crystal, case, method, remark, initial-state Ga 1s binding-energy shift (relative to its element's mean in the defect-free film) [eV], initial-state Ga 1s binding-energy shift (relative to the same atom without the defect) [eV]
amorphous-phase InGaZnO4, "Ga atom (bonded to 4 O; 3.90 Å from the defect) at an O vacancy (charge 0; the missing O was bonded to 1 In and 2 Zn; nearest metals Zn at 1.9 Å, In at 1.9 Å, Zn at 2.3 Å, Ga at 2.8 Å and Ga at 3.0 Å)", r2SCAN meta-GGA, not checked against measurements; a learned potential made the glass; with the core hole its sign may differ, 0.48, 0.09